Simulation summary

compound & space group & system & theory & average volume per atom [Å3/atom] \\
\hline
BaCdAsF & P4/nmm, #129 & +0.75% uniaxial strain along [001] & PET-MAD-S 1.6 (machine-learned potential) & 24 \\